According to SOGGA, the (11-20) surface of CsScS2 (cesium scandium sulfide) (space group #194) (film 3.8 angstroms in thickness) (remark: doubtful: it includes the strain energy of another functional's geometry) has a surface energy γ of 0.30 J m⁻².

According to EAM (force field), the (010) surface of Co2Pt6Ni intermetallic (space group #69) (film 5.6 angstroms in thickness) has a surface energy γ of 2.46 J m⁻².